Calculated properties

Within r²SCAN, the F_C-B_C associate in 4H-SiC (global-minimum configuration found for each charge state) (remark: not checked against measurements) is found to have a lowest principal value of the elastic dipole (positive if it expands the crystal) (charge +2, Fermi level at the valence band top) of 4.1 eV, a middle principal value of the elastic dipole (positive if it expands the crystal) (charge +2, Fermi level at the valence band top) of 17.2 eV and a highest principal value of the elastic dipole (positive if it expands the crystal) (charge +2, Fermi level at the valence band top) of 19.1 eV.